When MnCo₂Al₄ [R3̄m] is calculated with DFT-PBEsol, the lattice parameter a is 4.054 Å and the cell parameter along the c axis is 19.24 Å.
When Cr2Rh3Pt4 [C2/m] is calculated with SevenNet-0 (machine-learned potential) (remark: not the ground state), the cell volume per atom is 14.5 Å^3/atom.
We ran DFT-PBEsol on YSc2Pd4In [R-3m] and found that its cell volume per atom is 18.1 Å^3/atom.
We ran DFT-r2SCAN on a neutral vacant Rb site (site 1 of 2) in Rb₂CaThSe₄ [P2/m] (vs. pure elements, 32 atoms/cell) and found that its formation energy E_f is 3.58 eV.
When a neutral vacant Ba site in BaMg₂As₂O₈ [R3̄] (vs. pure elements, 52 atoms/cell) is calculated with DFT-HSE06 (remark: doubtful: it includes the strain energy of another functional's geometry), the formation energy E_f is 12.55 eV.
When Mn substituting for Fe (next to 4 Co, 4 Fe and 4 Ni) in Fe5CoPd2Ni2 [P4/mmm] (5% Mn) is calculated with DFT-PBEsol, the average DOS within approximately ±0.4 eV of the Fermi level is 0.913 states/eV per atom, the spin polarization around the Fermi energy is -51.54 %, the total magnetic moment per cell is 70.51 μ_B and the maximum atom-resolved spin moment is 3.036 μ_B.
When Ru₄Pd₄SbAs₃ [P4̄3m] is calculated with optB86b-vdW, the average DOS within approximately ±0.4 eV of the Fermi level is 0.576 states/eV per atom and the mixing energy relative to RuPdSb and RuPdAs in the F4̄3m structure is 10.21 meV per atom.
We ran DFT-r2SCAN on TiSnPtSe6 [P312] and found that its harmonic average of the effective mass of holes over crystal directions is 0.594 m_e.
When Ag4SiGeTe6 [Cm] is calculated with SCAN, the calculated band gap is 0.38 eV.
We ran DFT (LDA) on the (110) face of Rh₄CoAl₅ [P4/mmm] (8.3 Å thick film) and found that its net magnetic moment μ is 0.00 Bohr magnetons per atom.
We ran WC on Hg substituting for Zn in BaZnP₂O₇ [P1̄] (1 in every 4 substituted) (remark: doubtful: it includes the strain energy of another functional's geometry) and found that its substitution energy E_sub is 2.46 eV.
We ran DFT-r2SCAN on Zr₅Ta₃Co₂Ni₂ [Cm] and found that its average DOS within approximately ±0.4 eV of the Fermi level is 0.991 states/eV per atom and its mixing energy relative to Ta₄CoNi and Zr₄CoNi in the Cmme structure is 40.32 meV per atom.
When Sb substituting for P in U₂PN₂ [P3̄m1] (1 in every 6 substituted) is calculated with DFT-HSE06 (remark: doubtful: it includes the strain energy of another functional's geometry), the substitution energy E_sub is 1.39 eV.
We ran PET-MAD-S 1.6 (machine-learned potential) on a neutral vacant Mg site (next to 8 Mg, 2 Sc and 2 Zr) in Mg₃ScZr₂ [C2/m] (vs. pure elements, 36 atoms/cell) and found that its formation energy E_f is 1.32 eV.
When a (110) film of VWFe2 (about 8 Å thick, with Ru for the outermost Fe) is calculated with HSE12s, the E_vac − E_F is 4.91 eV.
We ran optB86b-vdW on Co₅Pd₃ [I4/mmm] and found that its average DOS within approximately ±0.4 eV of the Fermi level is 1.146 states/eV per atom, its spin polarization around the Fermi energy is -69.53 % and its maximum atom-resolved spin moment is 1.788 μ_B.